crystal, symmetry, method, largest spin moment on one atom [μB]
MoTlOCl4, C2, HSE06, 0.860